At the MACE-MPA-0 (machine-learned potential) level, orthorhombic BrCdCsI2 (Fmmm) shows a formation enthalpy of -1.2 eV/atom.
At the DFT (PBE) level, monoclinic magnesium palladium telluride (MgPdTe4) (P21/c) (remark: doubtful: it includes the strain energy of another functional's geometry) shows a formation enthalpy of -0.3 eV/atom.